[r²SCAN] an O vacancy with added F near the interface of amorphous Al2O3 on amorphous InGaZnO4, 2.4 Å into the amorphous InGaZnO4 from interface 1 (remark: one site in one model; a nearby site is lower; a lower state of another sort isn't counted; a lower structure may be missing; not checked against measurements): energy gain on capture of a free F atom (positive if bound), Fermi level at the a-InGaZnO4 valence band maximum = 4.16 eV, binding energy of F relative to a free F atom (positive if bound), Fermi level at midgap of amorphous InGaZnO4 = 4.91 eV, energy released on binding a free F atom, with the Fermi level at the conduction-band minimum of amorphous InGaZnO4 = 5.67 eV
[HISS] an O vacancy with added F near the interface of amorphous HfO2 on amorphous InGaZnO4, 2.4 Å into the amorphous InGaZnO4 from interface 1 (remark: one site in one model; includes a wider rearrangement of the stack; a lower structure may be missing; not checked against measurements): energy gain on capture of a free F atom (positive if bound), Fermi level at the a-InGaZnO4 valence band maximum = 1.21 eV, binding energy of F relative to a free F atom (positive if bound), Fermi level at midgap of amorphous InGaZnO4 = 2.99 eV, energy released on binding a free F atom, with the Fermi level at the conduction-band minimum of amorphous InGaZnO4 = 4.76 eV
[HSE] an O vacancy with added F near the interface of amorphous SiO2 on amorphous InGaZnO4, 5.6 Å into the amorphous SiO2 from interface 1 (remark: one site in one model; not checked against measurements): F binding energy at fixed charge state q = +1 (free-atom reference, positive = bound) = 6.93 eV, energy gain on capture of a free F atom (positive if bound), Fermi level at the a-InGaZnO4 valence band maximum = 3.47 eV, binding energy of F relative to a free F atom (positive if bound), Fermi level at midgap of amorphous InGaZnO4 = 4.79 eV, energy released on binding a free F atom, with the Fermi level at the conduction-band minimum of amorphous InGaZnO4 = 6.10 eV
[HISS] V_O with added F near the a-Al2O3/a-In3GaZn2O8 interface, 1.3 Å into the a-Al2O3 from interface 1 (remark: one site in one model; a nearby site is lower; a lower state of another sort isn't counted; a lower structure may be missing; not checked against measurements): energy gain on capture of a free F atom (positive if bound), Fermi level at the a-In3GaZn2O8 valence band maximum = 3.20 eV, binding energy of F relative to a free F atom (positive if bound), Fermi level at midgap of amorphous In3GaZn2O8 = 4.79 eV, energy released on binding a free F atom, with the Fermi level at the conduction-band minimum of amorphous In3GaZn2O8 = 6.39 eV